Simulation summary

1. Ag2HgGeSeTe3 (space group Cm), (010) surface, 13.3 Å film: r²SCAN VBM depth below vacuum 5.56 eV
2. Ag₂HgSI₂ (space group Cmc2₁), (100)-oriented surface, 20.3 Å thin film: vdW-DF3-opt2 VBM depth below vacuum 6.01 eV